monoclinic CaNi3ZnAl (space group P2/m, No. 10), under uniaxial strain of -1.5% in the [100] direction; AM05; electronic density of states near the Fermi level (within about 0.2 eV) 0.560 states/eV per atom; strain energy per atom 1.483 meV per atom; axial stress under uniaxial loading (tensile positive) -2.195 GPa
tetragonal Mg2ScAl (space group P4/mmm, No. 123); DFT (r2SCAN); electronic density of states near the Fermi level (within about 0.2 eV) 0.518 states/eV per atom; ⟨vF⟩ 5.718 10⁵ m/s
cubic Au3PS4 (space group P-43m, No. 215); PET-OMAD-S (machine-learned potential); E_f 0.04 eV/atom
tetragonal AgLaF4 (space group P4/mmm, No. 123); DFT (LDA); mean atomic volume 14.9 A^3/atom
rhombohedral Ir4NiSi2 (space group R-3m, No. 166), +3% (0001) biaxial strain; DFT (PBEsol); mean atomic volume 14.0 A^3/atom
tetragonal CuGaSiSe4 (space group I-4, No. 82); hybrid DFT (HSE06); calculated direct gap Eg,dir 2.634 eV
monoclinic LaPbSOCl (space group Pm, No. 6); DFT (r2SCAN); harmonic average of the effective mass of holes over crystal directions 2.256 mₑ; largest normal-mode wavenumber at the simulation cell's Brillouin-zone center 429.6 cm-1
KNa2ZnH5 (space group Immm), -1.5% biaxial strain in the (001) plane; DFT (r2SCAN) (remark: without LO-TO splitting); ω_max(Γ) 1350 cm-1
NiPd3Zn4As4 (space group P-43m); hybrid DFT (HSE06) (remark: doubtful); NiZnAs–PdZnAs mixing energy (F-43m endmembers as reference) -7.588 meV per atom
W (space group P6/mmm); GAM; electronic density of states near the Fermi level (within about 0.2 eV) 1.382 states/eV per atom; ⟨vF⟩ 3.085 10⁵ m/s
hexagonal MoNiAs (space group P-62m, No. 189); DFT (LDA) (remark: doubtful: it includes the strain energy of another functional's geometry); E_f -0.27 eV/atom
Ag2HfI6 (space group R-3), on the lattice of Na2HfI6; rVV10 (remark: without LO-TO splitting); ω_max(Γ) 131 cm-1
tetragonal LaAu2ZnGe (space group I-4m2, No. 119); DFT (PBEsol); compression modulus 104 GPa
tetragonal VAgAl2 (space group P4/mmm, No. 123); PET-OMAD-S (machine-learned potential); compression modulus 127 GPa
cubic MgCaAuAg (space group F-43m, No. 216); PET-OMat-S (machine-learned potential); isotropic shear modulus μ (Hill approximation) 5.73 GPa; Young's modulus (Voigt–Reuss–Hill average) 16.56 GPa; C11 65.56 GPa; C12 42.77 GPa; C44 3.48 GPa; Hill-averaged Poisson ratio 0.445
MoNi2 (space group Fd-3m); r²SCAN+rVV10; mean atomic volume 11.8 A^3/atom